3C-silicon carbide in F-43m, No. 216, Cr substitutional on Si, 3C, charge state 0, total spin 1, close to Td by HSE06 => net spin on all the C atoms -0.31 electrons, net spin on all the Cr atoms 2.20 electrons, net spin on all the Si atoms 0.11 electrons